DFT results

bare Cu(111), surface Cu atom (bonded to 9 Cu, and to 2 Si of the adsorbate; 0.1 Å above the adsorbate-free surface's top heavy atom; one of 2 alike) beside intact adsorbed Si3H8, coverage 1.14 per nm²
functional: r²SCAN ΔSCF on r²SCAN+rVV10 geometries
remark: its lab check passed, but had no case like this; partly dissociated, with a bond stretched by over 18%
copper 2p3/2 electron binding energy below the Fermi level after calibration against a single experimental peak: 933.43 eV
Cu 2p3/2 core-level shift with respect to the substrate line: 0.62 eV
initial-state contribution to the Cu 2p3/2 core-level shift relative to the substrate peak: 0.85 eV
core-hole screening contribution to the Cu 2p3/2 BE shift relative to the substrate signal: -0.23 eV